Calculated properties

Within MACE-MPA-0 (machine-learned potential), FeMnCsCl6 (No. 162) is found to have an energy of formation of -1.29 eV per atom. LaTa2Fe3 (P4/mmm) (spins alternating (110) planes) was studied in DFT (PBEsol), where its net moment equals 0.00 μB per atom. Within EAM (force field), PdTa4 (No. 87) (P = 2.5 GPa) is found to have a volume of 17.6 Å³ per atom. Within GFN1-xTB (tight binding), TaW7 (I4/mmm) is found to have a lowest optical phonon at the zone centre (negative if imaginary) of 125.3 cm⁻¹. Ca3BaS4 (No. 123) was studied in SevenNet-l3i5 (machine-learned potential), where its lowest optical phonon at the zone centre (negative if imaginary) equals 55.92 cm⁻¹. Within TASK, rhombohedral CuScO2 (+3% isotropic strain within the (11-20) plane) (remark: doubtful) is found to have a hole mass (harmonic mean over directions) of 1.123 m_e. Within DFT-LDA, V5W4Nb (No. 123) (using the NbW4Mo5 cell parameters) is found to have a calculated band gap of 0.00 eV. Within MS2, VSi (No. 198) is found to have an energy of formation of -0.37 eV per atom. Within DFT (PBEsol), TiSnBa2O6 (No. 123) (P4/mmm starting geometry) is found to have a volume of 13.3 Å³ per atom. SnNbTiHf (No. 99) was studied in r2SCAN meta-GGA, where its volume equals 19.5 Å³ per atom. Within MVS, Np3Se4 (No. 220) (uniaxially strained by +2.4% along [001]) is found to have a net moment of 1.84 μB per atom. Within r2SCAN meta-GGA, FeCr2 (No. 63) is found to have an energy of formation of 0.32 eV per atom.